formula, space group, case, method, remark, result
non-crystalline InGaZnO4 carrying 6.9 OH per nm² of surface, -, "C atom (in C6H16N2Zr; bonded to 3 H and C; one of 2 alike) of the adsorbed product of the step O-H* + O-Zr(NEtMe)3* → (O)2Zr(NEtMe)2* + HNEtMe (earlier: Zr(NEtMe)4 binds at O-H and loses NEtMe as HNEtMe), areal coverage of 0.86 per square nanometer", r²SCAN ΔSCF on r²SCAN+rVV10 geometries, "not checked against measurements; one small patch, and a learned potential made the glass; the surface is metastable, as it has a lower form; the product may have lower forms", core-level C 1s binding-energy shift (relative to C bonded to 3 H and C in gaseous Zr(NEtMe)4) -0.93 eV; initial-state part of the C 1s shift (relative to C bonded to 3 H and C in gaseous Zr(NEtMe)4) 0.01 eV; final-state (screening) part of the C 1s shift (relative to C bonded to 3 H and C in gaseous Zr(NEtMe)4) -0.94 eV
SiO2 on Si0.5Ge0.5(001) strained to Si, -, "Si dangling bond (backed by two Si and one Ge, a centre of the Pb family) near the interface, 0.9 Å into the Si0.5Ge0.5 from interface 1, total charge 0, reaction: Si• + NH3 → Si-NH2 + H", HISS, "one path at one site in one model; the bonds that change differ from those named; the released atom ends up bonded, not free; may include a change elsewhere in the stack; not checked against measurements", energy of the transition state relative to the neutral dangling bond alone and NH3 in the gas 0.90 eV
RuO4(ads) → RuO3(ads) + O(ads) on RuAl(110) with mixed Al/Ru termination, -, -, harmonic transition-state theory on rev-vdW-DF2, this method missed its lab check on barriers; it probably has a faster way to split; further bonds break past the saddle, "log10 of the forward rate constant in s⁻¹ (200 °C) 10.1; log10 of the forward rate constant in s⁻¹ (300 °C) 10.7; log10 of the forward rate constant in s⁻¹ (400 °C) 11.2; log10 of the backward rate constant in s⁻¹ (300 °C, per site at unit coverages) 9.1; log10 of the reaction probability per collision from the gas (300 °C) 0.0"
ZrPbO3, #55, "interstitial Ag (Ag_i), chemical potentials referenced to the elemental phases", DFT-HSE06, a lower state may be missing; not checked against measurements, formation energy with Fermi level in mid gap 2.40 eV; most stable charge with Fermi level in mid gap 1 e; formation energy with Fermi level at valence band top (charge +3) -0.95 eV; formation energy with Fermi level at valence band top (charge +1) 0.44 eV; formation energy with Fermi level at valence band top (charge -1) 7.23 eV
GaSb, #216, [110] tensile deformation with full transverse and shear relaxation, DFT-PBEsol, -, true tensile stress (at 22.5% tensile strain) 6.84 GPa
reactant complex of the gas-phase abstraction Rh(EtCp)(CO)2 + CH3 → Rh(cyclo[C(CH2CH2)CHCHCHCH])(CO)2 + CH4, -, spin doublet, ωB97X-D3(BJ), -, C-H distance (bond that the reaction breaks) 1.10 Å; C-H Mayer bond order (bond that the reaction breaks) 0.97; C-H distance (bond that the reaction forms) 2.89 Å; C-H Mayer bond order (bond that the reaction forms) 0.02
β-Si3N4 (0001) with surface densities of 6.0 nm⁻² for OH and 6.0 nm⁻² for NH, -, "C atom (in C16H40N4Ta, which has no bond to the surface; bonded to N and 3 C) of reacted Ta(NtBu)(NEt2)3 (turned into C16H40N4Ta (with H from the slab, with no bond to the surface)), areal coverage of 0.67 per square nanometer", PBEsol ΔSCF on r²SCAN+rVV10 geometries, "not checked against measurements; the surface is metastable, as it has a lower form; other products may be lower", core-level C 1s binding-energy shift (relative to C bonded to N and 3 C in gaseous Ta(NtBu)(NEt2)3) 1.10 eV
Nb4N3, #139, "Mg substituting for Nb (Mg_Nb), lowest of the nonequivalent sites, elemental-reference or zero-vacancy-energy bounds for the rich limits, equilibrium with other compounds disregarded", DFT-r2SCAN, not checked against measurements, "solution energy (Nb-rich, Mg from bulk Mg) 0.09 eV; solution energy (N-rich, Mg from bulk Mg) -1.54 eV"
transition state for diffusion of O into the Ru/Si-terminated CsCl-type RuSi(110) surface, -, "9.6 oxygen adatoms per square nanometer (7 per cell), all left on the surface but the most weakly bound, which is between its best surface site and its best buried site no deeper than 2.15 Å", rev-vdW-DF2, "the layer reconstructs the surface, and other reconstructions may be lower; a whole plane shifted sideways, so it may depend on the slab's size; the saddle leads to a state with another adatom moved", height of O above the clean surface's top atoms 0.21 Å; distance from O to the nearest Si 1.76 Å; distance from O to the nearest Ru 2.13 Å; distance from O to the nearest other O of the layer 2.33 Å; Bader charge of O -1.47 e
4H-SiC, -, "Mo substituting for Si (Mo_Si), 4H polytype, charge +1, spin 1/2, on the quasi-cubic site of Si, about Cs symmetry, nucleus: Si with 4 C at 1.87 to 1.90 Å, 3.08 Å from the atom with the most spin, mean of 2 alike", r²SCAN on HSE06 geometries, the isotropic part lacks core polarization, isotropic ²⁹Si hyperfine coupling a -46.3 MHz; axial ²⁹Si hyperfine coupling b (A∥ = a + 2b) -2.68 MHz
gas-phase ligand exchange between ReCl5 and Al(CH3)3 to form Re(CH3)Cl4 and Al(CH3)2Cl, -, -, r²SCAN-D4//ωB97X-D3(BJ), not checked against measurements; a far lower saddle may exist; strong spin-orbit coupling is left out, "transition-state enthalpy at 298 K (relative to the separated reactants, triplet path, step 2 of 2) -61.9 kJ/mol"
gas-phase reaction Mo(cyclo[CH2CHCHCHCHCHCH])(CO)2 + Si(OH)3(Si(OH)3) → Mo(cyclo[CH2CHCHCHCHCHCH])(Si(OH)3)2(CO)2, -, "second reactant: a molecular model of an oxygen vacancy, which is an Si-Si bond; surface modeled: silica", ωB97X-D3(BJ), "another of the model's groups binds in the highest saddle, which may lie too low", "activation entropy at 298 K and 1 bar (from separated reactants, singlet path) -237.7 J/(mol K); zero-point contribution to the activation enthalpy (from separated reactants, singlet path) 11.1 kJ/mol"
pristine AlN(10-10), -, "ordered monolayer of the phosphonic acid C11H25O3P (R-PO(OH)2 → RPO3H* + H*, R = undecyl, H* on a surface anion)", rev-vdW-DF2, "not checked against measurements; a small difference, which magnifies errors; at one density or more, protons moved, so the layer isn't quite the equation's product; at one density or more, the molecules pull a cation off the surface, and may etch it", "reaction energy per added molecule (on going from 3.24 to 4.32 per nm², negative if favourable) -3.8 eV"
"CH4 adsorbed on Si(111), with one OH on each top Si atom", -, "coverage 0.87 per nm², intact", HSE06-D3//r²SCAN+rVV10, not checked against measurements; an idealized termination, adsorption energy (negative if bound) -0.15 eV
rock salt MgO, -, "vacancy-Ti pair (V_Mg–Ti_Mg), charge +2, spin 1, about C2v symmetry, nucleus: O with 5 Mg at 2.04 to 2.07 Å, 3.03 Å from the atom with the most spin, mean of 2 alike", r²SCAN on HSE06 geometries, "HSE06, which gave the structure, may spread the hole too far; in a test radical the isotropic part was over 25% off the all-electron value", isotropic ¹⁷O hyperfine coupling a -11.0 MHz; axial ¹⁷O hyperfine coupling b (A∥ = a + 2b) -12.0 MHz
CaF2, #225, "Y-Na pair (Y_Ca–Na_Ca), charge-state-specific ground-state geometry", DD-r²SCAN, not checked against measurements, "relaxation volume (charge +1, Fermi level at the valence band top) 1.5 Å³; relaxation volume (charge +1, Fermi level at the conduction band bottom) 12.8 Å³"